Calculated properties

formula; space group; method; remark; heat of formation [eV atom⁻¹]
MgCd3Se3S; #160; WC; -; -0.76
LaMoN3; Ama2; SCAN+rVV10; -; -1.16
Pb4CdHgS4Se2; #1; PET-OMat-S (machine-learned potential); -; -0.44
In2Al4P5As; #156; DFT-LDA; -; -0.44
Rb2LaBiTe4; #10; PET-MAD-S 1.6 (machine-learned potential); -; -1.25
Rb2K2BeP2; R3m; DFT-LDA; -; -0.39
Cs2InScS4; #164; HSE; -; -1.42
SrAg2GaSn; #107; HSE; -; -0.34
Sr2AsBr; #166; TPSS; -; -1.69
Rb2LiBi; Cmcm; DFT-LDA; doubtful: it includes the strain energy of another functional's geometry; -0.45
SrMg2SbBi; #156; MS-B86bl; -; -0.68
Ga3P2As; #186; PET-MAD-S 1.6+D3(BJ) (machine-learned potential); -; -0.47
In2Ga2P3As; P-4m2; OFR2; -; -0.35
L11 PdPt; R-3m; PET-MAD-S 1.6 (machine-learned potential); -; -0.07
ZrTi3C4; #139; r²SCAN; -; -0.98
Ga3BNSb3; #8; MACE-MPA-0 (machine-learned potential); doubtful: it relaxed to a cell whose proportions differ from the given one's by over 8%; 0.09
TiAu2; #129; HSE; doubtful: it includes the strain energy of another functional's geometry; -0.28
BaPdHgGa; #160; DFT-LDA; doubtful: it includes the strain energy of another functional's geometry; -0.52
Na2GaI3; #71; DFT-LDA; -; -1.24
BeCu2Cl4; #121; r²SCAN; -; -1.03
Rh3Ni2; #12; GGA-PBEsol; -; 0.03
Hg4STe3; #8; r²SCAN+SOC; -; -0.22
HfCuGa2; #123; BLYP; -; -0.24
La3ZnCdSn2; #44; HSE; -; -0.71